Simulation summary

## cubic ordered Mg0.9375Zn0.0625O(100) surface (space group F-43m, No. 216)
r2SCAN results
remark: perhaps lowered by a distortion
E_surf: 0.76 J/m²

## MgSiO3 post-perovskite (space group Cmcm), (001) surface
r2SCAN results
E_surf: 1.17 J/m²

## trigonal GaCo2Ge2(0001) surface (space group P-3m1, No. 164), no spin
PBEsol results
E_surf: 1.28 J/m²

## triclinic Sr5O9As2(001) surface (space group P1, No. 1)
r2SCAN results
E_surf: 0.73 J/m²

## monoclinic AlMg2Sr2LiN4(101) surface (space group P2_1/m, No. 11)
r2SCAN results
E_surf: 1.04 J/m²

## triclinic N6H24Tl3Mg8RuF27(101) surface (space group P1, No. 1)
r2SCAN results
remark: perhaps lowered by a distortion
E_surf: 0.66 J/m²

## tetragonal Au2MoNb2(110) surface (space group I4/mmm, No. 139)
r²SCAN+rVV10 results
E_surf: 2.11 J/m²

## triclinic K3SbO4(10-1) surface (space group P-1, No. 2)
r²SCAN+rVV10 results
E_surf: 0.51 J/m²

## Cs5Ge3 (space group C2), (100) surface
r2SCAN results
E_surf: 0.11 J/m²

## cubic Tc2TiSi(100) surface (space group Fm-3m, No. 225)
r2SCAN results
E_surf: 2.33 J/m²

## orthorhombic GaCuTeSe(011) surface (space group I2_12_12_1, No. 24)
r²SCAN+rVV10 results
E_surf: 0.57 J/m²

## orthorhombic AlGaZnO4(013) surface (space group Imma, No. 74)
r2SCAN results
remark: may be polar
E_surf: 1.73 J/m²

## orthorhombic NiLaSi2(001) surface (space group Cmcm, No. 63), no spin
LDA results
E_surf: 1.58 J/m²

## orthorhombic ZnBe2Na3P3(101) surface (space group Cmcm, No. 63)
r2SCAN results
E_surf: 0.76 J/m²

## cubic BeRh(110) surface (space group Pm-3m, No. 221)
r2SCAN results
E_surf: 2.43 J/m²

## tetragonal Pt5La2B2(102) surface (space group P4/mmm, No. 123)
LDA results
E_surf: 1.37 J/m²

## tetragonal SiS2(301) surface (space group I4_1/acd, No. 142)
r2SCAN results
remark: may be polar
E_surf: 0.63 J/m²

## triclinic CoFeWTaGeSi(1-10) surface (space group P1, No. 1), no spin
r2SCAN results
E_surf: 2.69 J/m²

## tetragonal AlPt5Y(001) surface (space group P4/mmm, No. 123)
r2SCAN results
E_surf: 1.78 J/m²

## HfTaFeCoAs2 (space group Pmn21), (100) surface, no spin
r2SCAN results
E_surf: 2.24 J/m²

## Y4Mg3Si2 (space group P2/m), (001) surface
r2SCAN results
E_surf: 0.97 J/m²

## hexagonal Ir3Ru2B3(0001) surface (space group P-6m2, No. 187)
r2SCAN results
E_surf: 2.50 J/m²

## Li3Ca2AlAs2Se2 (space group P2/m), (001) surface
r²SCAN+rVV10 results
E_surf: 0.44 J/m²

## monoclinic La2Pb5S8(100) surface (space group C2/m, No. 12)
r²SCAN+rVV10 results
E_surf: 0.47 J/m²